Relaxed structures from a DFT study of HCHO adsorbed on Mo(110) precovered with 2.3 (Cp) per nm²

They can include metastable forms and reference structures, such as a clean host or a free molecule. Learned potentials proposed many of the starting structures, and made any amorphous part.

A slab (C21H22Mo100O), relaxed in rev-vdW-DF2 with the first 50 atoms held:
144
Lattice="13.6343 0 0 -4.5448 12.8545 0 0 0 22.5" pbc="T T F"
Mo 0 0 6
Mo 2.727 0 6
Mo 5.454 0 6
Mo 8.181 0 6
Mo 10.907 0 6
Mo -0.909 2.571 6
Mo 1.818 2.571 6
Mo 4.545 2.571 6
Mo 7.272 2.571 6
Mo 9.998 2.571 6
Mo -1.818 5.142 6
Mo 0.909 5.142 6
Mo 3.636 5.142 6
Mo 6.363 5.142 6
Mo 9.089 5.142 6
Mo -2.727 7.713 6
Mo 0 7.713 6
Mo 2.727 7.713 6
Mo 5.454 7.713 6
Mo 8.181 7.713 6
Mo -3.636 10.284 6
Mo -0.909 10.284 6
Mo 1.818 10.284 6
Mo 4.545 10.284 6
Mo 7.272 10.284 6
Mo 0.909 1.286 8.226
Mo 3.636 1.286 8.226
Mo 6.363 1.286 8.226
Mo 9.089 1.286 8.226
Mo 11.816 1.286 8.226
Mo 0 3.856 8.226
Mo 2.727 3.856 8.226
Mo 5.454 3.856 8.226
Mo 8.181 3.856 8.226
Mo 10.907 3.856 8.226
Mo -0.909 6.427 8.226
Mo 1.818 6.427 8.226
Mo 4.545 6.427 8.226
Mo 7.272 6.427 8.226
Mo 9.999 6.427 8.226
Mo -1.818 8.998 8.226
Mo 0.909 8.998 8.226
Mo 3.636 8.998 8.226
Mo 6.363 8.998 8.226
Mo 9.089 8.998 8.226
Mo -2.727 11.569 8.226
Mo 0 11.569 8.226
Mo 2.727 11.569 8.226
Mo 5.454 11.569 8.226
Mo 8.181 11.569 8.226
Mo 7.256 2.588 10.448
Mo 9.993 2.554 10.433
Mo 6.365 5.133 10.409
Mo 0.926 5.151 10.435
Mo 2.719 7.713 10.408
Mo -3.613 10.296 10.429
Mo -0.909 10.292 10.433
Mo -1.811 12.846 10.438
Mo 6.364 12.85 10.435
Mo 8.176 0.001 10.48
Mo 4.531 2.549 10.453
Mo 1.797 2.565 10.454
Mo 12.697 2.571 10.459
Mo -1.811 5.141 10.497
Mo 3.652 5.133 10.456
Mo 9.107 5.136 10.474
Mo -0.03 7.72 10.472
Mo 5.455 7.718 10.477
Mo 8.159 7.724 10.466
Mo 10.887 7.707 10.459
Mo 1.803 10.28 10.458
Mo 4.541 10.278 10.458
Mo 7.259 10.304 10.474
Mo -4.539 12.851 10.469
Mo 0.922 12.85 10.456
Mo 9.052 1.352 12.526
Mo 4.514 6.448 12.523
Mo 1.842 6.457 12.524
Mo 0.887 1.28 12.585
Mo 3.663 1.342 12.607
Mo 11.846 1.368 12.622
Mo 8.212 3.879 12.569
Mo -0.972 6.39 12.62
Mo 7.26 6.431 12.611
Mo 9.933 6.487 12.646
Mo 0.912 8.922 12.573
Mo 3.659 9.035 12.632
Mo 9.1 9.051 12.552
Mo 0.005 11.55 12.644
Mo 8.205 11.572 12.561
Mo 6.326 1.323 12.684
Mo 2.766 3.836 12.687
Mo 0.096 3.915 12.672
Mo 5.488 3.921 12.668
Mo -1.793 9.017 12.712
Mo 2.743 11.54 12.682
Mo -2.724 11.594 12.671
Mo 5.502 11.627 12.695
Mo 10.816 3.832 12.764
Mo 6.294 8.979 12.819
C 8.629 7.659 14.331
O 7.198 7.586 14.356
C -0.442 2.411 14.539
C 4.805 1.646 14.636
C 3.549 2.489 14.644
C 11.675 2.563 14.628
H 8.922 8.735 14.612
C -0.214 9.548 14.636
C 5.94 2.596 14.74
C 4.004 3.898 14.737
C -0.924 4.706 14.71
C 4.753 9.347 14.689
C 3.504 10.201 14.651
C 3.965 11.609 14.742
C 0.152 3.731 14.826
C 11.407 4.011 14.836
C 5.895 10.291 14.794
C -2.348 10.438 14.803
C -0.04 11.011 14.78
C -1.402 11.559 14.756
C 5.438 3.934 14.919
H 0.59 8.845 14.928
C -1.609 9.187 14.891
C 5.397 11.642 14.931
H 0.038 1.526 14.993
H 6.92 2.31 15.133
H 3.382 4.702 15.143
H -0.797 5.729 15.102
H 9.068 7.035 15.134
H 3.34 12.411 15.148
H 11.084 1.861 15.228
H -3.352 10.546 15.216
H -1.644 12.518 15.215
H 4.818 0.752 15.267
H 2.718 2.158 15.278
H 4.751 8.453 15.32
H 2.657 9.885 15.267
H 6.842 10.006 15.259
H 1.053 3.871 15.425
H 5.99 4.755 15.371
H 0.732 11.435 15.429
H 5.936 12.444 15.432
H -1.939 8.32 15.464
H 10.659 4.346 15.561

A slab (C21H22Mo100O), relaxed in rev-vdW-DF2 with the first 50 atoms held:
144
Lattice="13.6343 0 0 -4.5448 12.8545 0 0 0 22.5" pbc="T T F"
Mo 0 0 6
Mo 2.727 0 6
Mo 5.454 0 6
Mo 8.181 0 6
Mo 10.907 0 6
Mo -0.909 2.571 6
Mo 1.818 2.571 6
Mo 4.545 2.571 6
Mo 7.272 2.571 6
Mo 9.998 2.571 6
Mo -1.818 5.142 6
Mo 0.909 5.142 6
Mo 3.636 5.142 6
Mo 6.363 5.142 6
Mo 9.089 5.142 6
Mo -2.727 7.713 6
Mo 0 7.713 6
Mo 2.727 7.713 6
Mo 5.454 7.713 6
Mo 8.181 7.713 6
Mo -3.636 10.284 6
Mo -0.909 10.284 6
Mo 1.818 10.284 6
Mo 4.545 10.284 6
Mo 7.272 10.284 6
Mo 0.909 1.286 8.226
Mo 3.636 1.286 8.226
Mo 6.363 1.286 8.226
Mo 9.089 1.286 8.226
Mo 11.816 1.286 8.226
Mo 0 3.856 8.226
Mo 2.727 3.856 8.226
Mo 5.454 3.856 8.226
Mo 8.181 3.856 8.226
Mo 10.907 3.856 8.226
Mo -0.909 6.427 8.226
Mo 1.818 6.427 8.226
Mo 4.545 6.427 8.226
Mo 7.272 6.427 8.226
Mo 9.999 6.427 8.226
Mo -1.818 8.998 8.226
Mo 0.909 8.998 8.226
Mo 3.636 8.998 8.226
Mo 6.363 8.998 8.226
Mo 9.089 8.998 8.226
Mo -2.727 11.569 8.226
Mo 0 11.569 8.226
Mo 2.727 11.569 8.226
Mo 5.454 11.569 8.226
Mo 8.181 11.569 8.226
Mo 0.007 0.014 10.446
Mo 2.72 0.002 10.432
Mo 8.182 0.022 10.434
Mo 4.535 2.549 10.449
Mo 10.015 2.548 10.433
Mo 1.811 2.59 10.439
Mo 3.656 5.135 10.447
Mo 6.371 5.13 10.415
Mo -0.008 7.716 10.428
Mo 2.705 7.703 10.425
Mo -3.641 10.313 10.431
Mo 7.264 2.58 10.461
Mo 12.717 2.568 10.453
Mo 0.908 5.139 10.479
Mo 9.103 5.128 10.469
Mo 11.808 5.13 10.456
Mo -2.711 7.703 10.47
Mo 5.454 7.728 10.486
Mo 8.19 7.698 10.467
Mo -0.922 10.295 10.47
Mo 1.82 10.262 10.457
Mo 4.544 10.294 10.492
Mo 7.269 10.266 10.464
Mo 0.91 12.835 10.455
Mo 6.382 12.831 10.478
Mo 9.11 1.316 12.525
Mo 1.879 6.42 12.527
Mo 4.507 6.428 12.539
Mo 0.865 1.267 12.584
Mo 3.682 1.32 12.595
Mo 8.218 3.877 12.552
Mo 10.934 3.893 12.643
Mo 7.295 6.391 12.607
Mo -1.82 9.024 12.554
Mo 9.162 8.987 12.564
Mo 0.968 9.063 12.618
Mo 5.406 11.503 12.605
Mo -0.02 11.556 12.597
Mo 11.819 1.243 12.664
Mo 6.337 1.318 12.688
Mo 2.759 3.807 12.681
Mo -0.027 3.88 12.666
Mo 5.497 3.904 12.67
Mo -0.867 6.502 12.676
Mo 3.637 8.908 12.74
Mo 6.356 8.937 12.659
Mo 8.157 11.533 12.693
Mo -2.735 11.611 12.688
Mo 2.733 11.68 12.678
Mo 9.99 6.422 12.792
O 7.131 7.673 14.278
C 8.558 7.649 14.392
C 1.496 10.633 14.541
C 1.059 0.093 14.633
C 4.772 1.602 14.641
C 3.555 2.504 14.623
H 8.916 8.721 14.616
C 2.163 9.26 14.621
C 12.309 0.115 14.746
C -0.14 0.999 14.654
C 5.947 2.501 14.745
C 4.072 3.89 14.728
C 12.028 4.166 14.658
C -0.392 5.012 14.735
C 10.851 5.112 14.682
C 3.818 10.969 14.721
C -4.004 11.567 14.744
C -2.209 6.482 14.779
C 3.614 9.506 14.825
C 2.533 11.643 14.833
C 5.5 3.865 14.918
C -0.774 6.392 14.915
C 8.195 11.6 14.928
H 0.504 10.78 15.004
H 0.561 4.649 15.134
H 3.474 4.717 15.125
H 4.733 11.433 15.123
H 1.935 0.377 15.222
H 11.349 0.454 15.151
H 6.91 2.183 15.157
H 1.71 8.461 15.22
H -3.405 10.749 15.154
H 4.731 0.705 15.269
H -0.091 1.898 15.276
H 2.705 2.217 15.25
H 11.966 3.272 15.286
H 10.006 4.841 15.323
H 8.841 7.09 15.299
H 10.907 7.314 15.258
H 6.081 4.661 15.381
H -0.16 7.148 15.401
H 7.614 10.821 15.419
H 2.353 12.534 15.436
H 4.198 8.905 15.527

A slab (C21H22Mo100O), relaxed in rev-vdW-DF2 with the first 50 atoms held:
144
Lattice="13.6343 0 0 -4.5448 12.8545 0 0 0 22.5" pbc="T T F"
Mo 0 0 6
Mo 2.727 0 6
Mo 5.454 0 6
Mo 8.181 0 6
Mo 10.907 0 6
Mo -0.909 2.571 6
Mo 1.818 2.571 6
Mo 4.545 2.571 6
Mo 7.272 2.571 6
Mo 9.998 2.571 6
Mo -1.818 5.142 6
Mo 0.909 5.142 6
Mo 3.636 5.142 6
Mo 6.363 5.142 6
Mo 9.089 5.142 6
Mo -2.727 7.713 6
Mo 0 7.713 6
Mo 2.727 7.713 6
Mo 5.454 7.713 6
Mo 8.181 7.713 6
Mo -3.636 10.284 6
Mo -0.909 10.284 6
Mo 1.818 10.284 6
Mo 4.545 10.284 6
Mo 7.272 10.284 6
Mo 0.909 1.286 8.226
Mo 3.636 1.286 8.226
Mo 6.363 1.286 8.226
Mo 9.089 1.286 8.226
Mo 11.816 1.286 8.226
Mo 0 3.856 8.226
Mo 2.727 3.856 8.226
Mo 5.454 3.856 8.226
Mo 8.181 3.856 8.226
Mo 10.907 3.856 8.226
Mo -0.909 6.427 8.226
Mo 1.818 6.427 8.226
Mo 4.545 6.427 8.226
Mo 7.272 6.427 8.226
Mo 9.999 6.427 8.226
Mo -1.818 8.998 8.226
Mo 0.909 8.998 8.226
Mo 3.636 8.998 8.226
Mo 6.363 8.998 8.226
Mo 9.089 8.998 8.226
Mo -2.727 11.569 8.226
Mo 0 11.569 8.226
Mo 2.727 11.569 8.226
Mo 5.454 11.569 8.226
Mo 8.181 11.569 8.226
Mo 2.736 0.023 10.444
Mo 5.452 0 10.45
Mo 4.556 2.572 10.436
Mo 9.984 2.555 10.408
Mo 3.617 5.126 10.448
Mo 6.347 5.145 10.435
Mo 0.034 7.713 10.418
Mo -3.628 10.301 10.409
Mo 1.796 10.287 10.426
Mo 3.624 12.838 10.438
Mo 10.894 0.004 10.47
Mo 12.726 2.549 10.457
Mo 1.793 2.577 10.455
Mo 7.268 2.576 10.473
Mo 0.895 5.145 10.474
Mo 9.093 5.141 10.456
Mo 11.816 5.136 10.461
Mo -2.72 7.705 10.47
Mo 2.746 7.71 10.47
Mo 5.485 7.714 10.467
Mo 8.2 7.706 10.473
Mo -0.921 10.289 10.463
Mo 4.549 10.276 10.471
Mo 7.26 10.285 10.49
Mo -4.534 12.838 10.457
Mo 11.84 1.244 12.545
Mo 8.16 3.924 12.539
Mo -1.786 8.974 12.544
Mo 0.921 9.013 12.539
Mo 3.628 1.252 12.589
Mo 2.748 3.909 12.605
Mo 10.889 3.87 12.551
Mo 7.34 6.417 12.614
Mo -0.899 6.463 12.608
Mo 4.552 6.457 12.646
Mo 3.657 9.022 12.557
Mo 9.182 9.005 12.575
Mo 2.73 11.593 12.612
Mo 8.148 11.563 12.567
Mo 0.945 1.293 12.693
Mo 6.391 1.283 12.655
Mo 9.105 1.31 12.673
Mo 5.418 3.871 12.663
Mo 1.833 6.415 12.693
Mo 6.352 8.992 12.683
Mo -2.755 11.542 12.68
Mo -0.038 11.591 12.666
Mo 5.42 11.557 12.72
Mo -0.067 3.792 12.764
Mo 10.032 6.418 12.805
O 7.211 7.691 14.28
C 8.639 7.7 14.395
C 3.707 0.187 14.641
C 2.446 1.016 14.623
C 3.974 4.178 14.624
C 10.837 4.871 14.649
H 8.957 8.793 14.61
C 3.898 11.854 14.646
C 2.638 12.68 14.644
C 1.32 0.059 14.738
C 7.618 1.242 14.722
C 11.808 3.73 14.68
C 2.71 4.997 14.662
C 5.091 5.149 14.713
C -1.975 6.116 14.687
C 3.133 6.41 14.747
C -1.279 11.627 14.733
C 5.026 12.814 14.742
C -0.549 5.699 14.77
C 9.051 1.301 14.905
C -0.478 4.24 14.899
C 4.565 6.478 14.893
C -2.711 11.579 14.922
H 0.343 0.342 15.14
H 6.982 2.034 15.131
H 11.522 2.776 15.133
H 6.082 4.89 15.094
H -0.643 10.831 15.134
H 2.425 1.929 15.227
H 4.012 3.27 15.235
H 2.498 7.204 15.152
H 5.995 12.537 15.168
H 4.528 0.529 15.279
H 1.898 4.65 15.301
H 9.942 4.787 15.276
H 0.163 6.338 15.297
H -2.285 6.968 15.3
H 8.947 7.166 15.31
H 5.128 7.311 15.307
H 3.916 10.946 15.256
H 1.813 12.342 15.278
H 9.571 2.11 15.415
H -3.251 10.765 15.4
H 0.207 3.736 15.587

A slab (C21H22Mo100O), relaxed in rev-vdW-DF2 with the first 50 atoms held:
144
Lattice="13.6343 0 0 -4.5448 12.8545 0 0 0 22.5" pbc="T T F"
Mo 0 0 6
Mo 2.727 0 6
Mo 5.454 0 6
Mo 8.181 0 6
Mo 10.907 0 6
Mo -0.909 2.571 6
Mo 1.818 2.571 6
Mo 4.545 2.571 6
Mo 7.272 2.571 6
Mo 9.998 2.571 6
Mo -1.818 5.142 6
Mo 0.909 5.142 6
Mo 3.636 5.142 6
Mo 6.363 5.142 6
Mo 9.089 5.142 6
Mo -2.727 7.713 6
Mo 0 7.713 6
Mo 2.727 7.713 6
Mo 5.454 7.713 6
Mo 8.181 7.713 6
Mo -3.636 10.284 6
Mo -0.909 10.284 6
Mo 1.818 10.284 6
Mo 4.545 10.284 6
Mo 7.272 10.284 6
Mo 0.909 1.286 8.226
Mo 3.636 1.286 8.226
Mo 6.363 1.286 8.226
Mo 9.089 1.286 8.226
Mo 11.816 1.286 8.226
Mo 0 3.856 8.226
Mo 2.727 3.856 8.226
Mo 5.454 3.856 8.226
Mo 8.181 3.856 8.226
Mo 10.907 3.856 8.226
Mo -0.909 6.427 8.226
Mo 1.818 6.427 8.226
Mo 4.545 6.427 8.226
Mo 7.272 6.427 8.226
Mo 9.999 6.427 8.226
Mo -1.818 8.998 8.226
Mo 0.909 8.998 8.226
Mo 3.636 8.998 8.226
Mo 6.363 8.998 8.226
Mo 9.089 8.998 8.226
Mo -2.727 11.569 8.226
Mo 0 11.569 8.226
Mo 2.727 11.569 8.226
Mo 5.454 11.569 8.226
Mo 8.181 11.569 8.226
Mo 7.256 2.588 10.448
Mo 9.992 2.554 10.433
Mo 6.365 5.133 10.409
Mo 0.926 5.151 10.435
Mo 2.719 7.713 10.408
Mo -3.614 10.296 10.43
Mo -0.909 10.292 10.434
Mo -1.813 12.846 10.438
Mo 6.364 12.85 10.435
Mo 8.176 0.001 10.48
Mo 4.531 2.549 10.453
Mo 1.796 2.565 10.454
Mo 12.697 2.57 10.459
Mo -1.812 5.14 10.497
Mo 3.652 5.133 10.456
Mo 9.107 5.136 10.474
Mo -0.03 7.72 10.472
Mo 5.455 7.718 10.477
Mo 8.159 7.725 10.466
Mo 10.886 7.707 10.458
Mo 1.803 10.28 10.457
Mo 4.541 10.278 10.458
Mo 7.258 10.303 10.475
Mo -4.539 12.851 10.468
Mo 0.922 12.85 10.456
Mo 9.051 1.351 12.527
Mo 4.514 6.448 12.523
Mo 1.841 6.455 12.524
Mo 0.887 1.281 12.586
Mo 3.663 1.341 12.605
Mo 11.846 1.367 12.622
Mo 8.211 3.879 12.569
Mo -0.972 6.39 12.618
Mo 7.26 6.431 12.612
Mo 9.932 6.486 12.646
Mo 0.91 8.921 12.573
Mo 3.658 9.034 12.632
Mo 9.1 9.051 12.553
Mo 0.004 11.55 12.642
Mo 8.205 11.573 12.561
Mo 6.325 1.322 12.684
Mo 2.766 3.835 12.686
Mo 0.094 3.913 12.673
Mo 5.488 3.92 12.669
Mo -1.794 9.016 12.711
Mo 2.742 11.539 12.681
Mo -2.724 11.594 12.672
Mo 5.501 11.627 12.696
Mo 10.816 3.832 12.764
Mo 6.293 8.979 12.82
C 8.627 7.657 14.331
O 7.197 7.585 14.357
C -0.445 2.403 14.539
C 4.805 1.642 14.636
C 3.548 2.484 14.643
C 11.671 2.556 14.627
H 8.921 8.733 14.611
C -0.219 9.538 14.639
C 5.938 2.593 14.74
C 4.002 3.894 14.737
C -0.928 4.699 14.714
C 4.751 9.347 14.688
C 3.502 10.199 14.65
C 3.96 11.607 14.742
C 0.148 3.724 14.827
C 11.403 4.004 14.838
C 5.893 10.292 14.794
C -2.348 10.443 14.803
C -0.036 11.001 14.778
C -1.395 11.558 14.753
C 5.436 3.931 14.919
H 0.58 8.83 14.934
C -1.617 9.188 14.892
C 5.392 11.642 14.932
H 0.035 1.52 14.996
H 6.918 2.308 15.134
H 3.378 4.697 15.143
H -0.8 5.721 15.106
H 9.067 7.033 15.135
H 3.332 12.407 15.147
H 11.079 1.853 15.226
H -3.351 10.559 15.216
H -1.63 12.518 15.214
H 4.818 0.748 15.265
H 2.717 2.151 15.277
H 4.749 8.453 15.319
H 2.655 9.881 15.266
H 6.84 10.008 15.26
H 1.048 3.864 15.425
H 5.987 4.753 15.372
H 0.739 11.422 15.425
H 5.929 12.446 15.432
H -1.954 8.322 15.463
H 10.655 4.338 15.562
